compound	functional	remark	result
NiSi$_{2}$(110) (Fm$\bar{3}$m) deposited on InGaSb$_{2}$(100) (P$\bar{4}$m2) [zincblende (110)]	r2SCAN+rVV10	this method failed a lab check: work of separation	interface separation energy 1.18 J m⁻²
Fm-3m CdO(100) on P63/mmc WSe2(0001)	r2SCAN+rVV10	-	interface separation energy 0.53 J m⁻²; minimum distance across the interface d$_{min}$ 3.02 Å; interfacial dipole shift 0.06 eV
TaB$_{2}$(10$\bar{1}$1) (P6/mmm) deposited on GdVO$_{4}$(110) (I4$_{1}$/amd)	r2SCAN+rVV10	this method failed a lab check: work of separation	interface separation energy 1.16 J m⁻²
B-terminated ReB$_{2}$(0001)–Li(110) interface	r2SCAN+rVV10	-	work of interfacial separation per unit area 2.76 J m⁻²; W$_{ad}$ (capped at 2γ_metal) 1.10 J m⁻²; equilibrium contact angle 0 degrees; interfacial spacing d 1.58 Å
Cr(100) (Im$\bar{3}$m) deposited on ZnSe$_{2}$(100) (Pa$\bar{3}$)	r2SCAN+rVV10	this method failed a lab check: work of separation	interface separation energy 2.74 J m⁻²
AgMg(110) on Ti-ended Ti2AlN(0001) (211 MAX structure)	r2SCAN+rVV10	-	work of interfacial separation per unit area 3.19 J m⁻²; W$_{ad}$ (capped at 2γ_metal) 2.18 J m⁻²; equilibrium contact angle 0 degrees; interfacial spacing d 2.40 Å
MgPd(100) (Pm$\bar{3}$m) deposited on Nb$_{6}$C$_{5}$(021) (C2/m)	r2SCAN+rVV10	-	interface separation energy 3.21 J m⁻²; minimum distance across the interface d$_{min}$ 2.06 Å; contact potential difference 1.18 eV
LaSF(001) (P4/nmm) deposited on SrO$_{2}$(001) (I4/mmm)	r2SCAN+rVV10	-	interface separation energy 0.36 J m⁻²; minimum distance across the interface d$_{min}$ 2.91 Å; interfacial dipole shift 0.38 eV
PrAlO$_{3}$(11$\bar{2}$0) (R$\bar{3}$c) deposited on GeTe(11$\bar{2}$0) (R3m)	r2SCAN+rVV10	-	interface separation energy 0.61 J m⁻²; minimum distance across the interface d$_{min}$ 2.01 Å; interfacial dipole shift -0.52 eV
R3m BaTiO3(11-20) on R-3m Ca2PI(10-14)	r2SCAN+rVV10	-	interface separation energy 0.93 J m⁻²; minimum distance across the interface d$_{min}$ 2.17 Å; interfacial dipole shift 0.19 eV
VH$_{2}$(111) (Fm$\bar{3}$m) deposited on MgPSe$_{3}$(0001) (R$\bar{3}$)	r2SCAN+rVV10	this method failed a lab check: work of separation	interface separation energy 0.58 J m⁻²
P6/mmm VB2(10-11) on I4/mmm ZrH2(101)	r2SCAN+rVV10	-	interface separation energy 3.02 J m⁻²; minimum distance across the interface d$_{min}$ 1.85 Å; contact potential difference 0.92 eV
CaGa$_{4}$O$_{7}$(20$\bar{1}$) (C2/c) deposited on WSe$_{2}$(0001) (P6$_{3}$/mmc)	r2SCAN+rVV10	-	interface separation energy 0.39 J m⁻²; minimum distance across the interface d$_{min}$ 2.93 Å; interfacial dipole shift 0.40 eV
Ca$_{3}$GeO(110) (Imma) deposited on Ag$_{2}$GeS$_{3}$(010) (Cmc2$_{1}$)	r2SCAN+rVV10	-	interface separation energy 1.97 J m⁻²; minimum distance across the interface d$_{min}$ 1.85 Å; interfacial dipole shift -1.80 eV
TiS$_{3}$(001) (P2$_{1}$/m) deposited on InGaAs$_{2}$(100) (P$\bar{4}$m2) [zincblende (110)]	r2SCAN+rVV10	-	interface separation energy 0.30 J m⁻²; minimum distance across the interface d$_{min}$ 3.47 Å; interfacial dipole shift 0.15 eV
ZrO$_{2}$(001) (P4$_{2}$/nmc) deposited on Ba$_{3}$SiO$_{5}$(001) (I4/mcm)	r2SCAN+rVV10	-	interface separation energy 1.26 J m⁻²; minimum distance across the interface d$_{min}$ 1.94 Å; interfacial dipole shift 3.55 eV